Computed values

Compound & System & Functional & Remark & Result \\
\hline
Ir/Ir via interface, fcc (111) on both sides, with 6.9 C atoms/nm² at the interface & bottom-up layer sequence, 0° between close-packed rows, leads aligned with one another & PBEsol+SOC + Landauer transport & the same calculation in r2SCAN missed its lab check on sharp joins of pure metals; an idealized interface & specific resistance 0.648 fΩ m²; mean electron reflectance 54.0 %; Landauer conductance per unit area 0.8332 ×10¹⁵ S/m² \\
bcc W(001)/Cl/bcc W(001) junction with 8.3 Cl atoms per nm² & stacking from bottom to top, close-packed rows parallel & PBEsol + Landauer transport & the same calculation in r2SCAN missed its lab check on sharp joins of pure metals; an idealized interface & specific resistance 1.71 fΩ m²; mean electron reflectance 62.1 %; Landauer conductance per unit area 0.3634 ×10¹⁵ S/m² \\
the asymmetric 52.2° grain boundary (3 -4 0)/(2 -11 10) (Σ75) in fcc Cu & - & PBEsol + Landauer transport & the same calculation in r2SCAN missed its lab check; may depend on the cell's size; a form of nearly equal energy has another resistance; may not be converged & specific resistance 0.195 fΩ m²; mean electron reflectance 18.6 %; Landauer conductance per unit area 0.9518 ×10¹⁵ S/m² \\
symmetric tilt boundary on the (11$\bar{2}$1) plane of hcp ruthenium, rotation axis [1$\bar{1}$00] & - & PBEsol + Landauer transport & the same calculation in r2SCAN missed its lab check & specific resistance 0.398 fΩ m²; mean electron reflectance 38.4 %; Landauer conductance per unit area 0.9640 ×10¹⁵ S/m² \\
Σ59 (553)[1-10] symmetric tilt grain boundary in fcc Rh & - & LAK + Landauer transport & the same calculation in r2SCAN missed its lab check & specific resistance 0.363 fΩ m²; mean electron reflectance 45.1 %; Landauer conductance per unit area 1.243 ×10¹⁵ S/m² \\
Σ33 (118)[1-10] symmetric tilt grain boundary in fcc Al & - & LAK + Landauer transport & the same calculation in r2SCAN missed its lab check & specific resistance 0.340 fΩ m²; mean electron reflectance 32.7 %; Landauer conductance per unit area 0.9634 ×10¹⁵ S/m² \\
Σ5 (430)/(100)[001] asymmetric tilt grain boundary in CsCl-type RuAl & - & PBEsol + Landauer transport & the same calculation in r2SCAN missed its lab check on pure metals' clean boundaries & specific resistance 1.80 fΩ m²; average electron reflection coefficient, incident from the (430) grain 71.3 %; average electron reflection coefficient, incident from the (100) grain 69.4 %; Landauer conductance per unit area 0.3899 ×10¹⁵ S/m² \\
asymmetric 61.9° grain boundary (1 -5 5)/(-7 -1 1) (Σ17) in L12 Al3Sc & - & LAK + Landauer transport & the same calculation in r2SCAN missed its lab check on pure metals' clean boundaries; may depend on the cell's size; a form of nearly equal energy has another resistance & specific resistance 1.77 fΩ m²; average electron reflection coefficient, incident from the (1 $\bar{5}$ 5) grain 49.9 %; average electron reflection coefficient, incident from the ($\bar{7}$ $\bar{1}$ 1) grain 50.6 %; Landauer conductance per unit area 0.2836 ×10¹⁵ S/m² \\
Σ11 (332)[1-10] symmetric tilt grain boundary in bcc Mo & - & PBEsol + Landauer transport & the same calculation in r2SCAN missed its lab check & specific resistance 0.887 fΩ m²; mean electron reflectance 52.5 %; Landauer conductance per unit area 0.5919 ×10¹⁵ S/m² \\